Calculated properties

| Formula | Space group | Case | Method | Remark | Result |
|---|---|---|---|---|---|
| β-Ga2O3 | C2/m | Fe on Ga's site next to interstitial H, charge +1, spin 5/2, on the Ga site with 6 O at a mean 2.00 Å, about Cs symmetry, nucleus: O with 1 H at 1.05 Å, 2 Ga at 1.93 Å and 1 Fe at 2.16 Å, 2.16 Å from the atom with the most spin | r²SCAN on HSE06 geometries | - | ¹⁷O CQ 2.03 MHz; integrated spin magnetization in the atom's Voronoi volume 0.054 electrons |
| bixbyite indium(III) oxide | - | Ti_{In}-Oᵢ complex, charge 0, spin 1/2, on the In site with 6 O at a mean 2.19 Å, about C1 symmetry, nucleus: O with 1 Ti at 1.95 Å, 1 O at 2.04 Å and 2 In at 2.12 to 2.23 Å, 2.04 Å from the atom with the most spin | r²SCAN on HSE06 geometries | this charge is never the stable one | ¹⁷O CQ -4.13 MHz; integrated spin magnetization in the atom's Voronoi volume 0.448 electrons |
| alpha-quartz silica | - | N_{O}-P_{Si} complex, charge +1, spin 1/2, about C1 symmetry, nucleus: O with 1 P at 1.53 Å and 1 Si at 1.67 Å, 2.52 Å from the atom with the most spin | r²SCAN on HSE06 geometries | - | ¹⁷O CQ -6.98 MHz; integrated spin magnetization in the atom's Voronoi volume 0.046 electrons |
| Si2N2O | Cmc21 | vacancy of O next to a vacancy of Si, charge -3, spin 1/2, about C1 symmetry, nucleus: O with 2 Si at 1.63 Å, 3.83 Å from the atom with the most spin | r²SCAN on HSE06 geometries | - | ¹⁷O CQ -5.19 MHz; integrated spin magnetization in the atom's Voronoi volume 0.003 electrons |
| baddeleyite-type hafnia | - | Feᵢ defect, charge 0, spin 1, about C1 symmetry, nucleus: O with 4 Hf at 2.16 to 2.32 Å and 1 Fe at 2.41 Å, 2.41 Å from the atom with the most spin | HSE06 hybrid DFT | the sign means little, as η is near 1 | ¹⁷O CQ 0.76 MHz; EFG asymmetry parameter η 0.95 |
| rutile SnO2 | P42/mnm | vacancy of Sn, charge -1, spin 1/2, about C1 symmetry, nucleus: O with 1 O at 1.31 Å and 1 Sn at 2.39 Å, part of the defect and with the most spin | r²SCAN on HSE06 geometries | the state is in doubt | ¹⁷O CQ 16.0 MHz; integrated spin magnetization in the atom's Voronoi volume 0.577 electrons |
| ordered Hf₀.₅Zr₀.₅O₂ | #7 | V_{O} defect, polar orthorhombic phase, Hf and Zr in alternate (001) planes, charge -1, spin 1/2, on the O site with 2 Hf and 2 Zr at a mean 2.19 Å, about C1 symmetry, nucleus: O with 2 Hf at 2.04 to 2.12 Å and 1 Zr at 2.15 Å, 4.39 Å from the atom with the most spin | r²SCAN on HSE06 geometries | - | ¹⁷O CQ 1.28 MHz; integrated spin magnetization in the atom's Voronoi volume 0.029 electrons |
| InGaZnO₄ (IGZO) | #10 | Fe_{Ga} defect, Ga and Zn ordered in rows, charge +1, spin 2, about Cs symmetry, nucleus: O with 1 Fe at 1.83 Å and 2 Zn at 2.00 Å, 1.83 Å from the atom with the most spin | PBEsol on HSE06 geometries | the sign means little, as η is near 1 | ¹⁷O CQ -2.97 MHz |
| zircon-type hafnium silicate | - | P_{Si} defect, charge -2, spin 1/2, about C1 symmetry, nucleus: O with 1 Si at 1.66 Å and 2 Hf at 2.06 to 2.30 Å, 2.88 Å from the atom with the most spin | r²SCAN on HSE06 geometries | this charge is never the stable one | ¹⁷O CQ 3.00 MHz; integrated spin magnetization in the atom's Voronoi volume 0.016 electrons |
| β-silicon nitride | - | Si_{N}-Oᵢ complex, charge 0, spin 1/2, on the N site with 3 Si at a mean 1.74 Å, about C1 symmetry, nucleus: O with 2 Si at 1.63 to 1.65 Å, part of the defect, 2.8 Å from the atom with the most spin | r²SCAN on HSE06 geometries | this charge is never the stable one | ¹⁷O CQ -5.33 MHz; integrated spin magnetization in the atom's Voronoi volume 0.046 electrons |
| corundum (aluminum oxide) | - | N_{O}-V_{O} complex, charge 0, spin 1/2, about C1 symmetry, nucleus: O with 4 Al at 1.86 to 1.99 Å, 1.94 Å from the atom with the most spin, mean of 2 alike | r²SCAN on HSE06 geometries | - | ¹⁷O CQ 1.82 MHz; integrated spin magnetization in the atom's Voronoi volume 0.035 electrons |
| anatase titanium dioxide | #141 | Fe_{Ti} defect, charge +1, spin 3/2, about D2d symmetry, nucleus: O with 3 Ti at 1.93 to 1.97 Å, 4.24 Å from the atom with the most spin, mean of 8 alike | r²SCAN on HSE06 geometries | a lower, rearranged state exists | ¹⁷O CQ -0.99 MHz; integrated spin magnetization in the atom's Voronoi volume 0.003 electrons |
| monoclinic ZrO2 | P21/c | Mg on Zr's site, charge -1, spin 1/2, about C1 symmetry, nucleus: O with 3 Zr at 2.05 to 2.20 Å, 2.71 Å from the atom with the most spin | r²SCAN on HSE06 geometries | this charge is never the stable one; the sign means little, as η is near 1 | ¹⁷O CQ -1.37 MHz |
| hexagonal La2O3 | P-3m1 | F on O's site, charge 0, spin 1/2, on the O site with 6 La at a mean 2.73 Å, about C3v symmetry, nucleus: O with 4 La at 2.33 to 2.46 Å, 2.46 Å from the atom with the most spin, mean of 3 alike | PBEsol on HSE06 geometries | this charge is never the stable one; the defect's images may have set the spin's place; the sign means little, as η is near 1 | ¹⁷O CQ 0.88 MHz |
| wurtzite ZnO | P63mc | Mg on Zn's site next to a vacancy of Zn, charge +1, spin 3/2, about Cs symmetry, nucleus: O with 3 Zn at 2.01 to 2.02 Å, 3.63 Å from the atom with the most spin | r²SCAN on HSE06 geometries | - | ¹⁷O CQ -6.98 MHz; integrated spin magnetization in the atom's Voronoi volume 0.580 electrons |
| antiferrodistortive STO | - | Al_{Ti} defect, charge 0, spin 1/2, about C1 symmetry, nucleus: O with 2 Ti at 1.95 to 2.01 Å and 2 Sr at 2.64 to 2.65 Å, 2.72 Å from the atom with the most spin | r²SCAN on HSE06 geometries | this charge is never the stable one; some of the distortion may be the host's own | ¹⁷O CQ -1.50 MHz; integrated spin magnetization in the atom's Voronoi volume 0.081 electrons |